[PET-OMat-S (machine-learned potential)] SnSiC (I-4m2, tetragonal): θD from elastic constants = 336.1 K
[DFT (PBEsol)] Zr2CN (Pmmm), 3 + 3 superlattice: θD from elastic constants = 719.0 K